bare TiN(100), reaction EtOH → C2H5O* + H* (by C-H scission, with the H going to the surface's N; EtOH = ethanol), 1.16 nm² cell | r²SCAN+rVV10 (remark: this method missed its lab check on barriers) | activation barrier (from the adsorbed state) 1.23 eV | transition-state energy (relative to the separated reactants) 0.33 eV
H-terminated GaN(0001) apart from the reaction site, reaction GaCH3(g) + NH2* → NH(GaH(CH3))* (insertion in a surface bond) at a surface Ga atom, fractional H surface coverage 0.75, Ga-H at a neighbouring site, slab supercell with 1.05 nm² surface area per side | HSE06-D3(BJ)//r²SCAN+rVV10 (remark: not checked against measurements; a higher saddle may lie on the way; the surface rearranged as it relaxed) | activation barrier (from the adsorbed state) 2.64 eV | transition-state energy (relative to the separated reactants) -0.47 eV | reverse barrier 1.70 eV
SiO₂(101) (α-cristobalite, 4.9 single silanols/nm²), reaction O-AlMe2* + NH2 → O-AlMe(CH2)* + NH3 (hydrogen abstraction by a radical; following O-H* + AlMe3 → O-AlMe2* + CH4; the grafted Al is bonded to one O and one OH of the surface), computational cell spanning 1.63 nm^2 | r²SCAN+rVV10 (remark: not checked against measurements; depends by tenths of an eV on whether the radical is hydrogen-bonded; depends on whether the radical takes a hydrogen bond) | activation barrier (from the adsorbed state) 0.19 eV | transition-state energy (relative to the separated reactants) -0.19 eV | reverse barrier (from the adsorbed products) 0.59 eV | overall barrier (largest rise from any state to a later one, desorption included) 0.35 eV
rutile TiO₂(110) after surface fluorination to a terminal F coverage of 5.2/nm² and a bridging F coverage of 5.2/nm², etch step *TiF2 + HCl(g) → *TiF2-Cl + H (on 1 O) (HCl splitting its H-Cl bond), initial bonds (Å) of one Ti at the site: O 1.86, O 1.90, O 1.90, O 2.02, F 1.97, F 1.97, cell area (nm²): 1.15 | rev-vdW-DF2//r²SCAN+rVV10 (remark: not checked against measurements; a lower path may exist; a surface atom is also pulled from its site; sensitive to the slab's thickness; the surface is metastable, as it has a lower form) | activation barrier (from the adsorbed state) 1.40 eV | transition-state energy (relative to the separated reactants) 1.23 eV | reverse barrier 0.45 eV | overall barrier (largest rise from any state to a later one) 1.40 eV